{"compound": "monoclinic HfO2(010) between TiN(001) electrodes with 3.7 more O per nm²", "system": "O on N's site (in the electrode's outer plane; nearest its centre are O at 0.0 Å, Ti at 2.1 Å and Ti at 2.2 Å) in a stack", "method": "PBEsol on r2SCAN geometries", "remark": "atoms' shifts narrowly missed their lab check; one small model of the interface", "initial-state N 1s binding energy shift due to the defect, for a single atom 3.1 Å from the defect centre [eV]": 0.02, "initial-state O 1s binding energy shift due to the defect, for a single atom 3.1 Å from the defect centre [eV]": 0.07}
{"compound": "SiO2 on Si3N4 (model 2)", "system": "Si dangling bond (backed by three N) (charge -1; 2.5 Å into the amorphous Si3N4 from the interface; nearest its centre are Si at 0.0 Å, N at 1.8 Å and N at 1.9 Å) in a stack", "method": "PBEsol on HSE06 geometries", "remark": "atoms' shifts narrowly missed their lab check; one small model of the interface", "initial-state N 1s binding energy shift due to the defect, for a single atom 3.7 Å from the defect centre [eV]": -0.76, "defect-induced ΔEB(N 1s) (initial state, one atom 3.8 Å from the defect center, lower of 2 distinct values there) [eV]": -0.67, "change in N 1s binding energy on introducing the defect (initial-state model, single atom, higher in value of 2 kinds of site 3.8 Å from the defect centre) [eV]": -0.57}